We ran G0W0@ωB97X-D3(BJ)//ωB97X-D3(BJ) on gaseous AsF3 (name: arsenic trifluoride) and found that its ionization energy of occupied level 1, counted from the highest, degenerate levels grouped is 12.9 eV, its ionization energy of occupied level 2, counted from the highest, degenerate levels grouped is 15.4 eV, its ionization energy of occupied level 3, counted from the highest, degenerate levels grouped is 16.3 eV, its ionization energy of occupied level 4, counted from the highest, degenerate levels grouped is 17.3 eV and its ionization energy of occupied level 5, counted from the highest, degenerate levels grouped is 18.0 eV. When gaseous BH2(NMe2) (name: (dimethylamino)borane) is calculated with G0W0@ωB97X-D3(BJ)//ωB97X-D3(BJ), the ionization energy of occupied level 1, counted from the highest, degenerate levels grouped is 9.9 eV, the ionization energy of occupied level 2, counted from the highest, degenerate levels grouped is 11.8 eV, the ionization energy of occupied level 3, counted from the highest, degenerate levels grouped is 13.3 eV, the ionization energy of occupied level 4, counted from the highest, degenerate levels grouped is 13.6 eV, the ionization energy of occupied level 5, counted from the highest, degenerate levels grouped is 14.3 eV and the ionization energy of occupied level 6, counted from the highest, degenerate levels grouped is 15.0 eV. We ran G0W0@ωB97X-D3(BJ)//ωB97X-D3(BJ) on gaseous MgCp(SiMe3) (name: (cyclopentadienyl)(trimethylsilyl)magnesium) and found that its ionization energy of occupied level 1, counted from the highest, degenerate levels grouped is 8.1 eV. When gaseous Ru(C2H4)(CO)3 (name: tricarbonyl(ethylene)ruthenium) is calculated with G0W0@ωB97X-D3(BJ)//ωB97X-D3(BJ) (remark: not checked against measurements), the ionization energy of occupied level 1, counted from the highest, degenerate levels grouped is 8.0 eV, the ionization energy of occupied level 2, counted from the highest, degenerate levels grouped is 8.6 eV, the ionization energy of occupied level 3, counted from the highest, degenerate levels grouped is 9.1 eV, the ionization energy of occupied level 4, counted from the highest, degenerate levels grouped is 10.2 eV, the ionization energy of occupied level 5, counted from the highest, degenerate levels grouped is 11.3 eV and the ionization energy of occupied level 6, counted from the highest, degenerate levels grouped is 13.4 eV. We ran G0W0@ωB97X-D3(BJ)//ωB97X-D3(BJ) on gaseous TiCl(OH)3 (name: chlorotrihydroxotitanium) (remark: not checked against measurements) and found that its ionization energy of occupied level 1, counted from the highest, degenerate levels grouped is 11.2 eV, its ionization energy of occupied level 2, counted from the highest, degenerate levels grouped is 12.3 eV, its ionization energy of occupied level 3, counted from the highest, degenerate levels grouped is 12.4 eV, its ionization energy of occupied level 4, counted from the highest, degenerate levels grouped is 12.8 eV, its ionization energy of occupied level 5, counted from the highest, degenerate levels grouped is 13.3 eV and its ionization energy of occupied level 6, counted from the highest, degenerate levels grouped is 17.3 eV. When gaseous Sc(SH)2 (name: bis(sulfanyl)scandium) is calculated with G0W0@ωB97X-D3(BJ)//ωB97X-D3(BJ) (remark: not checked against measurements), the ionization energy of occupied level 1, counted from the highest, degenerate levels grouped is 7.0 eV, the ionization energy of occupied level 2, counted from the highest, degenerate levels grouped is 9.6 eV, the ionization energy of occupied level 3, counted from the highest, degenerate levels grouped is 9.8 eV, the ionization energy of occupied level 4, counted from the highest, degenerate levels grouped is 10.8 eV, the ionization energy of occupied level 5, counted from the highest, degenerate levels grouped is 10.9 eV and the ionization energy of occupied level 6, counted from the highest, degenerate levels grouped is 13.5 eV. We ran G0W0@ωB97X-D3(BJ)//ωB97X-D3(BJ) on gaseous Mo(CO)(NO) (name: carbonyl(nitrosyl)molybdenum) (remark: not checked against measurements; a ground state's spin is unsure) and found that its ionization energy of occupied level 1, counted from the highest, degenerate levels grouped is 7.2 eV, its ionization energy of occupied level 2, counted from the highest, degenerate levels grouped is 7.3 eV, its ionization energy of occupied level 3, counted from the highest, degenerate levels grouped is 7.6 eV, its ionization energy of occupied level 4, counted from the highest, degenerate levels grouped is 8.4 eV, its ionization energy of occupied level 5, counted from the highest, degenerate levels grouped is 8.4 eV and its ionization energy of occupied level 6, counted from the highest, degenerate levels grouped is 8.7 eV. When gaseous InI2 (name: indium diiodide) is calculated with G0W0@ωB97X-D3(BJ)//ωB97X-D3(BJ) (remark: not checked against measurements), the ionization energy of occupied level 1, counted from the highest, degenerate levels grouped is 8.3 eV, the ionization energy of occupied level 2, counted from the highest, degenerate levels grouped is 9.7 eV, the ionization energy of occupied level 3, counted from the highest, degenerate levels grouped is 9.9 eV, the ionization energy of occupied level 4, counted from the highest, degenerate levels grouped is 10.1 eV, the ionization energy of occupied level 5, counted from the highest, degenerate levels grouped is 10.3 eV and the ionization energy of occupied level 6, counted from the highest, degenerate levels grouped is 10.5 eV.